Simulation summary

Crystal	Case	Method	Remark	Surface-normal component of the infrared intensity per cell [km/mol]
Ge(110) surface with all other sites capped by H	band of the Ge-H stretch of GeH bonded to three Ge (2 modes per cell) beside the reacting site before the step B2H6(g) → BH3* + BH3(g) (at two bonded surface atoms (bare Ge and bare Ge)), 1.4 nm² cell	rev-vdW-DF2	not checked against measurements	28